Sc$_{8}$C$_{3}$N (space group R$\bar{3}$m, rhombohedral), neutral Sc vacancy (next to 3 C), 24-atom cell, from the pure elements; DFT (PBEsol); formation energy 4.47 eV
SiGe (space group R3, rhombohedral), neutral Ge vacancy (next to 4 Si), 32-atom cell, Si-rich; MACE-MPA-0 (machine-learned potential); formation energy 1.66 eV
Al$_{2}$GaIn$_{2}$As$_{5}$ (space group Imm2, orthorhombic), neutral Al-on-In antisite (site 1 of 2), 30-atom cell, from the pure elements; HSE06 hybrid DFT (remark: doubtful: it includes the strain energy of another functional's geometry); formation energy -0.57 eV
WV$_{2}$HfO$_{10}$ (space group P4, tetragonal), neutral O vacancy (next to 1 V), 28-atom cell, from the pure elements; mBEEF (remark: doubtful: it includes the strain energy of another functional's geometry); formation energy 3.54 eV